DFT results

RbBeAs [P63/mmc] (on the lattice of RbBeP) was studied in RS-DDH, where its theoretical smallest direct gap equals 1.382 eV.